| Crystal | Symmetry | Case | Method | Remark | Surface energy [J/m²] |
|---|---|---|---|---|---|
| NbZr2Hf2N5 | Imm2 | (0 1 0) facet, t_film = 9.0 Å | HSE06 | doubtful: it includes the strain energy of another functional's geometry | 1.45 |
| La4Y4Sc | I4/mmm | (001) surface, 10.1 Å film | r²SCAN | - | 0.86 |